monoclinic Ag₅YBa₂S₆ [C2/m] by r2SCAN + SOC -> ni(900 K) 4.4e+15 per cm³
monoclinic ordered Ba₀.₅Sr₀.₅As₃ [Cm] by r2SCAN + SOC (remark: The undoped crystal's own electrons and holes change the coefficient by 10 μV/K or more up to 10²⁰ per cm³ at 300 K, up to 10²⁰ at 600 K and up to 10²⁰ at 900 K, and the second set's often at heavier doping and lower temperature too. Those values, of which some even have their sign reversed, hang on the overlap, and on giving electrons and holes the same relaxation time. r2SCAN can close a real gap. HSE06 gives these bands a gap of 0.03 eV) -> ni(300 K) 8.3e+19 per cm³, ni(600 K) 1.1e+20 per cm³, ni(900 K) 1.5e+20 per cm³
hexagonal Zn₆Nd₂Ge₃ [P6̄2m] by r2SCAN + SOC (remark: The undoped crystal's own electrons and holes change the coefficient by 10 μV/K or more up to 10²⁰ per cm³ at 300 K, up to 10²¹ at 600 K and up to 10²¹ at 900 K, and the second set's often at heavier doping and lower temperature too. Those values, of which some even have their sign reversed, hang on the overlap, and on giving electrons and holes the same relaxation time. r2SCAN can close a real gap) -> ni(300 K) 4.6e+20 per cm³, ni(600 K) 5.1e+20 per cm³, ni(900 K) 6e+20 per cm³
chalcopyrite-ordered GaSb₀.₅As₀.₅ by HSE06 + SOC -> ni(600 K) 5e+14 per cm³, ni(900 K) 3.5e+16 per cm³
monoclinic PtSe₄ [P2₁/c] by HSE06 + SOC -> ni(300 K) 8.3e+19 per cm³, ni(600 K) 1.3e+20 per cm³, ni(900 K) 2e+20 per cm³
orthorhombic AuMgO₂ [Cmmm] by HSE06 + SOC -> ni(300 K) 4.7e+16 per cm³, ni(600 K) 4.7e+18 per cm³, ni(900 K) 2.7e+19 per cm³
Cu2BeSiSe4 [I-42m] by HSE06 + SOC -> ni(900 K) 2.8e+15 per cm³
orthorhombic SnSrBa₂O [Imma] by r2SCAN + SOC (remark: The undoped crystal's own electrons and holes change the coefficient by 10 μV/K or more up to 10¹⁹ per cm³ at 300 K, up to 10²⁰ at 600 K and up to 10²⁰ at 900 K, and the second set's often at heavier doping and lower temperature too. Those values, of which some even have their sign reversed, hang on the overlap, and on giving electrons and holes the same relaxation time. r2SCAN can close a real gap. HSE06 gives these bands no gap) -> ni(300 K) 5.8e+18 per cm³, ni(600 K) 2e+19 per cm³, ni(900 K) 4.5e+19 per cm³
CdZnTe2 [R3m] by r2SCAN + SOC -> ni(600 K) 5.3e+14 per cm³, ni(900 K) 3e+16 per cm³
monoclinic AgAs₂ [P2₁/c] by HSE06 + SOC -> ni(600 K) 5.4e+15 per cm³, ni(900 K) 3.1e+17 per cm³
CdIn4Sb4Se [R3m] by HSE06 + SOC -> ni(300 K) 8.5e+16 per cm³, ni(600 K) 7.1e+17 per cm³, ni(900 K) 2.3e+18 per cm³
Cu3PO4 [P-3m1] by r2SCAN + SOC (remark: The undoped crystal's own electrons and holes change the coefficient by 10 μV/K or more up to 10¹⁹ per cm³ at 600 K and up to 10²⁰ at 900 K, and the second set's often at heavier doping and lower temperature too. Those values, of which some even have their sign reversed, hang on the gap, and on giving electrons and holes the same relaxation time. r2SCAN usually makes a gap too narrow. HSE06 gives these bands a gap of 1.96 eV) -> ni(600 K) 5.3e+17 per cm³, ni(900 K) 9.7e+18 per cm³
triclinic Sn₂Hg₃Ag₄Se₉ [P1] by HSE06 + SOC -> ni(600 K) 2.3e+15 per cm³, ni(900 K) 1.1e+17 per cm³
triclinic Nb₄MgO₁₀ [P1] by HSE06 + SOC -> ni(600 K) 2.5e+15 per cm³, ni(900 K) 2.7e+17 per cm³
tetragonal Ni₂WC₈N₈ [I4/mcm] by r2SCAN + SOC (remark: The undoped crystal's own electrons and holes change the coefficient by 10 μV/K or more up to 10¹⁸ per cm³ at 900 K, and the second set's often at heavier doping and lower temperature too. Those values hang on the gap, and on giving electrons and holes the same relaxation time. r2SCAN usually makes a gap too narrow) -> ni(600 K) 3.3e+15 per cm³, ni(900 K) 3.3e+17 per cm³
rhombohedral SnBi₃Ag₃Se₈ [R3̄m] by r2SCAN + SOC (remark: The undoped crystal's own electrons and holes change the coefficient by 10 μV/K or more up to 10¹⁹ per cm³ at 300 K, up to 10²⁰ at 600 K and up to 10²⁰ at 900 K, and the second set's often at heavier doping and lower temperature too. Those values hang on the gap, and on giving electrons and holes the same relaxation time. r2SCAN usually makes a gap too narrow. HSE06 gives these bands a gap of 0.45 eV) -> ni(300 K) 3e+18 per cm³, ni(600 K) 2e+19 per cm³, ni(900 K) 5.7e+19 per cm³
RbAu3Se2 [P-3m1] by r2SCAN + SOC -> ni(900 K) 1.5e+16 per cm³
tetragonal ordered CdTe₀.₂S₀.₈ [I4̄m2] by HSE06 + SOC -> ni(900 K) 1.7e+16 per cm³
Zr2Ru3Sb2 [R3m] by r2SCAN + SOC (remark: The undoped crystal's own electrons and holes change the coefficient by 10 μV/K or more up to 10¹⁸ per cm³ at 600 K and up to 10¹⁹ at 900 K, and the second set's often at heavier doping and lower temperature too. Those values hang on the gap, and on giving electrons and holes the same relaxation time. HSE06 gives these bands a gap of 1.15 eV) -> ni(600 K) 3e+17 per cm³, ni(900 K) 6.3e+18 per cm³
trigonal Bi₄GeTe₇ [P3̄m1] by r2SCAN + SOC (remark: The undoped crystal's own electrons and holes change the coefficient by 10 μV/K or more up to 10¹⁹ per cm³ at 300 K, up to 10²⁰ at 600 K and up to 10²⁰ at 900 K, and the second set's often at heavier doping and lower temperature too. Those values, of which some even have their sign reversed, hang on the gap, and on giving electrons and holes the same relaxation time. r2SCAN can close a real gap. HSE06 gives these bands a gap of 0.01 eV) -> ni(300 K) 2.1e+18 per cm³, ni(600 K) 1.4e+19 per cm³, ni(900 K) 4e+19 per cm³
BaMg4Si3 [P4/mmm] by HSE06 + SOC -> ni(300 K) 1.4e+20 per cm³, ni(600 K) 1.7e+20 per cm³, ni(900 K) 2.3e+20 per cm³
rock-salt PbSe [Fm-3m] by HSE06 + SOC -> ni(300 K) 9.6e+16 per cm³, ni(600 K) 1.5e+18 per cm³, ni(900 K) 6.2e+18 per cm³
antiperovskite AlY₃C by r2SCAN + SOC (remark: The undoped crystal's own electrons and holes change the coefficient by 10 μV/K or more up to 10²⁰ per cm³ at 300 K, up to 10²¹ at 600 K and up to 10²¹ at 900 K, and the second set's often at heavier doping and lower temperature too. Those values, of which some even have their sign reversed, hang on the overlap, and on giving electrons and holes the same relaxation time. r2SCAN can close a real gap. HSE06 gives these bands no gap) -> ni(300 K) 9.4e+19 per cm³, ni(600 K) 1.7e+20 per cm³, ni(900 K) 2.9e+20 per cm³
tetragonal CuAg₂AsS₄ [I4̄] by r2SCAN + SOC (remark: The undoped crystal's own electrons and holes change the coefficient by 10 μV/K or more up to 10¹⁸ per cm³ at 600 K and up to 10¹⁹ at 900 K, and the second set's often at heavier doping and lower temperature too. Those values, of which some even have their sign reversed, hang on the gap, and on giving electrons and holes the same relaxation time. r2SCAN usually makes a gap too narrow. HSE06 gives these bands a gap of 1.34 eV) -> ni(300 K) 1.9e+14 per cm³, ni(600 K) 1.8e+17 per cm³, ni(900 K) 3.2e+18 per cm³